crystal; symmetry; functional; volume [Å³/atom]
Cs4Cu3Ag; Pmm2, #25; BEEF-vdW; 45